Compound, Space group, Case, Functional, Remark, Result
D03 Mg3Y, Fm-3m, -, PBEsol, without LO-TO splitting, maximum zone-center phonon frequency (no LO-TO splitting) 246 cm⁻¹
tetragonal CsLiZnSe2, #119, on the lattice of CsLiZnS2, HISS+SOC, -, theoretical band-gap energy 3.64 eV
tetragonal In5P3As2, #119, -, PBEsol, -, bulk modulus 62 GPa
rhombohedral MgZn3STe3, #160, -, HSE06, -, theoretical band-gap energy 2.10 eV